Computed values

* Re located at the Σ5 (001) twist grain boundary of bcc Mo, one solute atom per 0.99 nm²: PBEsol (remark: the same calculation in r2SCAN missed its lab check) segregation energy at the most stable site, relative to a substitutional site in bulk Mo (negative = favorable segregation) -0.44 eV